| Crystal | Symmetry | Functional | Magnetic moment [μB per atom] |
|---|---|---|---|
| GdAsO4 | I41/amd | r2SCAN meta-GGA | 0.00 |
| Lu3Ir7B2 | R-3m | r2SCAN meta-GGA | 0.00 |
| Ra2NiRhO6 | Fm-3m | r2SCAN+U | 0.00 |
| anhydrite (anhydrous calcium sulfate) | Cmcm, no. 63 | r2SCAN0 | 0.00 |
| Ba3Cu6O8Br2 | P4/mmm, no. 123 | r2SCAN+rVV10 | 0.00 |
| (PCl3)(BrCl) | P1 | HSE06+D3 | 0.00 |
| K2OsTaO6 | P63/mmc, no. 194 | r2SCAN meta-GGA | 0.00 |
| CeCo4B4-type YRh4B4 | - | DFT (PBE) | 0.00 |
| NaLiLu2O4 | R-3m, no. 166 | HSE06 hybrid DFT | 0.00 |
| Ta5Ir2B13 | P-6m2, no. 187 | DFT (PBE) | 0.00 |
| Eu3BiN | Pm-3m | r2SCAN+rVV10 | 4.20 |
| Co3NiB4 | Pmm2, no. 25 | r2SCAN meta-GGA | 0.00 |